First-principles data

- aqueous-phase peracetic acid oxidation of the Ge-Si bond in a GeF3-SiH3 cluster representing SiGe, 3 further explicit waters, etchant at 1 mol/L, multistep oxidation: LC-ωPBE-D3(BJ)/SMD//B3LYP-D4 (remark: this method missed its lab check; ωB97M-V's barriers for Ge and SiGe are far above those from measured etch rates) Gibbs free energy barrier at 25 °C (largest rise from the reactants or any preceding minimum) 87.4 kJ mol⁻¹, base-10 logarithm of the per-bond Eyring rate in s⁻¹ at 25 °C and an etchant concentration of 1 mol L⁻¹ -2.5
- attack of H2SO4(aq) that breaks the Si–N bond of Si(NHSiH3)2F-NHSiH3 (a cluster representing silicon nitride), 3 further explicit waters, etchant at 1 mol/L, its parts already together, associative path: ωB97M-V/SMD//B3LYP-D4 (remark: this method missed its lab check; another path, with a much lower barrier, may be taken instead; ωB97M-V's Si-N barriers are far below those from measured etch rates) Gibbs free energy barrier at 25 °C (largest rise from the reactants or any preceding minimum) 21.3 kJ mol⁻¹, lg(k/s⁻¹) per bond from Eyring theory at 25 °C and c(preassociated etchant) = 1 mol/L 9.1